Computed values

Li2Lu2Pd2SnSi in R3m by GGA-PBEsol (remark: doubtful) → ε_s 26.4
Cs2GeF6 in Fm-3m by r²SCAN → ε_s 5.0
huanzalaite (MgWO4), uniaxial strain ∥ [100]: +1.5% by GGA-PBEsol → ε_s 13.6 [experimental value: unstrained MgWO4 (P2/c): static permittivity 18 (298 K, eps22 component, 5-500 kHz)]
LiGaC in P6_3/mmc by GGA-PBEsol → ε_s 129.4
ordered MgP0.5As1.5 in Cmc2_1 by GAM (remark: doubtful) → ε_s 14.6
SrNiCl6 in R-3 by GGA-PBEsol (remark: doubtful) → ε_s 11.5
Be3HgS4 in P-43m by GGA-PBEsol → ε_s 9.8
YAgTe2 in C2/m by GGA-PBEsol (remark: doubtful) → ε_s 18.5
MgCu2SiSSe3 in Cm by GGA-PBEsol (remark: doubtful) → ε_s 10.4
Ba2AlO3Br in P4/nmm by GGA-PBEsol → ε_s 13.3
Sr4ZnCdSi4O2S12 in P-4 by GGA-PBEsol → ε_s 8.9
CaC2 in I4/mmm by GGA-PBEsol → ε_s 10.0
NaIrS2 in P-3m1 by DFT-LDA (remark: doubtful) → ε_s 12.3
SrC2 in P-1, P-1 configuration 1 prior to optimization by GGA-PBEsol → ε_s 9.3
LuSbO4 in I4_1/amd by GGA-PBEsol → ε_s 13.0
Li6UO6 in R-3m, ε = +3% along [1-100], all other strain components zero by GGA-PBEsol → ε_s 7.2
In2WO6 in I-42m by GGA-PBEsol → ε_s 11.7
AuRhS2 in P6_3/mmc by N12 (remark: doubtful) → ε_s 13.5
LaCuOTe in P4/nmm by GGA-PBEsol (remark: doubtful) → ε_s 20.4
CsH in Pm-3m, +2% biaxial strain in the (111) plane by GGA-PBEsol → ε_s 15.3
ordered GaP0.5As0.5 in Cm, +2% (010) biaxial strain by GGA-PBEsol (remark: doubtful) → ε_s 14.9
MgGa2Se2S2 in C2 by GGA-PBEsol → ε_s 9.3
RbVP2O8 in C2/m by GGA-PBEsol (remark: doubtful) → ε_s 22.2
CaZn2O3 in P3m1, at 6 GPa by GGA-PBEsol (remark: doubtful) → ε_s 9.0